Simulation summary

adsorbate-free Co (0001) facet, surface Co atom (bonded to 9 Co, and to Cl and Sn of the adsorbate; 0.1 Å above the adsorbate-free surface's top heavy atom) beside reacted SnCl4 (split into Sn (on Co) and 4 × Cl (on Co)), areal coverage of 1.19 per square nanometer by r2SCAN+rVV10 (remark: other products may be lower) => length of the shortest cobalt–cobalt bond 2.41 Å, longest Co–Co bond 2.55 Å, length of the Co-Cl bond to the adsorbed species 2.40 Å, length of the Co-Sn bond to the adsorbed species 2.78 Å